Calculated properties

bare diamond(100), with symmetric dimers (2×1), S atom (in C2H5S; bonded to C, and to C of the surface) of reacted EtSH (split into C2H5S (on C) and H (on C)), coverage 0.99 per nm² by PBEsol ΔSCF on r²SCAN+rVV10 geometries (remark: its lab check passed, but had no case like this; other products may be lower) → core-level S 2p3/2 binding energy (from the vacuum level of the adsorbate-free surface, calibrated to one measured line) 168.17 eV
clean Cu(100), S atom (in F3S, which has no bond to the surface; bonded to 3 F) of reacted SF6 (split into F3S (with no bond to the surface) and 3 × F (on Cu)), coverage 0.99 per nm² by RPBE ΔSCF on r²SCAN+rVV10 geometries (remark: its lab check passed, but had no case like this; other products may be lower; a charge-transfer final state, so the main line may lie higher) → core-level S 2p3/2 binding energy (from the Fermi level, calibrated to one measured line) 168.33 eV